{"compound": "Cu at the fcc Ir Σ9 (114)[1-10] symmetric tilt GB", "system": "Ir substitutional site, 1.7 Å off the boundary plane, 1 solute/1.25 nm²", "method": "DFT-r2SCAN", "remark": "this method missed its lab check", "impurity segregation energy with respect to the substitutional position in bulk Ir (negative = attractive) [eV]": -0.19}